First-principles data

Calculations on diffusion of subsurface O toward the Si-terminated ZrSi2(021) surface (c shortest, b longest, most weakly held atom of an adsorbed O layer, 4.9 atoms per nm² (3 per cell), remainder left on the surface, deeper minimum (2.58–5.16 Å) to shallower minimum (≤ 2.58 Å), both lowest-energy sites) with BEEF-vdW + harmonic transition-state theory on rescaled rev-vdW-DF2 geometries and vibrations (remark: not checked against measurements) yield a decadic logarithm of the 200 °C rate coefficient in s⁻¹ of 7.6, a decadic logarithm of the 300 °C rate coefficient in s⁻¹ of 8.6 and a decadic logarithm of the 400 °C rate coefficient in s⁻¹ of 9.2.